First-principles data

* scheelite-type ZrGeO4: r2SCAN anisotropy factor κ_lat(max)/κ_lat(min) at T = 600 K from the BTE with the r2SCAN meta-GGA 1.51, lowest directional κL at 600 K (r2SCAN, phonon BTE) 5.00 W/mK, average phonon linewidth-to-frequency ratio at 600 K from the Boltzmann transport equation with r2SCAN 2.5 %, highest principal lattice thermal conductivity (LTC) at 600 K from an r2SCAN phonon BTE calculation 7.55 W/mK, r2SCAN BTE mean free path Λ50 at 50% thermal conductivity accumulation at 600 K 14.1 nm, directionally averaged lattice thermal conductivity κl at 600 K for a monoisotopic composition (Peierls–Boltzmann equation, r2SCAN) 6.76 W/mK